DFT results

We ran HSE06 on Mg4Ba4AsP3O2 (Amm2, orthorhombic) and found that its mean distance from P to its 8 nearest neighbours is 3.020 Å.